Computed values

We ran r2SCAN meta-GGA on Ru4Co5 (I4/mmm) and found that its D_calc is 10.43 g/cm3, its mean distance to the closest neighbouring atom is 2.539 angstrom, its cell parameter a is 7.737 angstrom, its c-axis lattice parameter is 3.717 angstrom and its average Co-site bond length (12 nearest neighbors) is 2.586 angstrom. When C10H8I2N2Pt (C2/c) is calculated with rVV10 (remark: doubtful), the conduction-band effective mass is 2.74 m_e. We ran HSE06 hybrid DFT on W2Pt4Ni3 (C2/m) (-2.4% uniaxial strain along [100]) and found that its theoretical band gap is 0.00 eV. When Sb2SO6 (Ccce) (cell parameters taken from Sb2SeO6) is calculated with Hartree-Fock, the median optical transition energy is 14.45 eV. We ran r2SCAN+D3(BJ) on C2H4As4 (Cc) (remark: doubtful) and found that its hole effective mass (harmonic mean over directions) is 1.065 m_e. When inverse perovskite Sr3GeO (Pnma) is calculated with HSE06 hybrid DFT (remark: doubtful: the k-mesh, or the interpolation on it, may be too coarse), the theoretical lowest direct band-gap energy E_dir is 0.860 eV. We ran WC on Cr2Cu3Ge (P63/mmc) (remark: not the ground state) and found that its magnetic moment is 1.18 Bohr magnetons per atom. When Lu3Pb7 (Cmmm) is calculated with HSE06 hybrid DFT, the formation energy from the elements is -0.32 eV per atom.